indium gallium zinc oxide (P2/m, #10), tin–zinc defect pair (SnIn–ZnGa), ordered Ga and Zn rows, Q = +1, electron spin 1/2, site: In, coordination: 6 × O (d_avg = 2.19 Å), pseudo-Cs symmetry / HSE06 / net unpaired spin on all gallium atoms combined: -0.01 electrons / net unpaired spin on all indium atoms combined: 0.00 electrons / net unpaired spin on all oxygen atoms combined: 1.00 electrons / net unpaired spin on all tin atoms combined: 0.00 electrons / net unpaired spin on all zinc atoms combined: 0.01 electrons